Calculated properties

r2SCAN+U gives kosmochlor (NaCrSi2O6) an elastic stiffness coefficient c33 of 305 GPa, an elastic stiffness coefficient c44 of 75.1 GPa and an elastic stiffness coefficient c66 of 103 GPa.

DFT-HSE06 predicts that dipotassium tetracyanozincate (K2Zn(CN)4) in Fd-3m has an elastic stiffness coefficient c33 of 25.5 GPa, an elastic stiffness coefficient c44 of 4.1 GPa and an elastic stiffness coefficient c66 of 4.1 GPa.

vdW-DF3-opt2 gives ceria (ceric oxide) an elastic stiffness coefficient c33 of 342 GPa, an elastic stiffness coefficient c44 of 57.4 GPa and an elastic stiffness coefficient c66 of 57.4 GPa. In experiments on CeO2 (Fm-3m), the C44 is 60 GPa (fluorite, single crystal, 298 K).

DFT-PBE predicts that grossular (Ca3Al2Si3O12) has an elastic stiffness coefficient c33 of 287 GPa, an elastic stiffness coefficient c44 of 93.6 GPa and an elastic stiffness coefficient c66 of 93.6 GPa. As measured, it has a C44 of 102.9 GPa (grossular garnet, single crystal, 300 K).

MS2 predicts that CsSCN in Pnma has an elastic stiffness coefficient c33 of 25.6 GPa, an elastic stiffness coefficient c44 of 1.5 GPa and an elastic stiffness coefficient c66 of 2.6 GPa.

DFT-PBEsol gives α-SnSe in Pnma an elastic stiffness coefficient c33 of 45.8 GPa, an elastic stiffness coefficient c44 of 43.9 GPa and an elastic stiffness coefficient c66 of 17.7 GPa.

r2SCANh gives RuB2-type osmium diboride an elastic stiffness coefficient c33 of 809 GPa, an elastic stiffness coefficient c44 of 200 GPa and an elastic stiffness coefficient c66 of 214 GPa.

vdW-DF3-opt2 gives C15 NbCr2 an elastic stiffness coefficient c33 of 309 GPa, an elastic stiffness coefficient c44 of 64.8 GPa and an elastic stiffness coefficient c66 of 64.8 GPa.

DFT-r2SCAN predicts that lacunar spinel GaV4S8 in F-43m has an elastic stiffness coefficient c33 of 138 GPa, an elastic stiffness coefficient c44 of 57.0 GPa and an elastic stiffness coefficient c66 of 57.0 GPa.

DFT-PBE predicts that Ba4Ru3O10 in Cmce has an elastic stiffness coefficient c33 of 136 GPa, an elastic stiffness coefficient c44 of 46.6 GPa and an elastic stiffness coefficient c66 of 36.3 GPa.

DFT-PBE gives zinc-blende ZnS an elastic stiffness coefficient c33 of 96.8 GPa, an elastic stiffness coefficient c44 of 46.0 GPa and an elastic stiffness coefficient c66 of 46.0 GPa. When ZnS (F-43m) is measured, the C44 is 45.58 GPa (zincblende).

r2SCAN+rVV10 gives chalcopyrite zinc tin diarsenide an elastic stiffness coefficient c33 of 97.6 GPa, an elastic stiffness coefficient c44 of 47.1 GPa and an elastic stiffness coefficient c66 of 47.2 GPa.